Computed values

formula & symmetry & system & method & remark & isotropic ¹⁷O hyperfine coupling a [MHz] & axial ¹⁷O hyperfine coupling b (A∥ = a + 2b) [MHz] & quadrupole coupling eQVzz/h of ¹⁷O [MHz] & field-gradient asymmetry η & net spin on the atom (in its Voronoi cell) [electrons] & net s spin on the atom (in its PAW sphere) [electrons] \\
\hline
alpha-quartz SiO2 & P3221 & Al on Si's site next to interstitial Na, charge -1, spin 1/2, about C1 symmetry, nucleus: O with 2 Si at 1.60 to 1.61 Å, 3.83 Å from the atom with the most spin & HSE & this charge is never the stable one & -12.5 & -0.93 & -5.38 & 0.17 & 0.028 & 0.001 \\